DFT results

Formula	System	Functional	Remark	Impurity segregation energy with respect to a substitutional lattice site in bulk NiAl (negative if bound) [eV]
Al substituting for Ni at the Σ9 (221)[1-10] symmetric tilt grain boundary in CsCl-type NiAl	substituting on the most compressed Ni site, one antisite atom per 0.74 nm²	r2SCAN meta-GGA	not checked against measurements	-1.22